InGaZnO₄ in the amorphous phase, O atom (bonded to 1 In and 2 Ga; 3.95 Å from the defect) at interstitial H (charge +1; as a hydroxyl; nearest metals Zn at 2.5 Å, Ga at 2.5 Å, In at 2.6 Å, In at 3.4 Å and In at 3.4 Å) by DFT (r2SCAN) (remark: such values missed their lab check; a learned potential made the glass) → C_Q(¹⁷O) 5.30 MHz, asymmetry η_Q of the quadrupole coupling tensor 0.49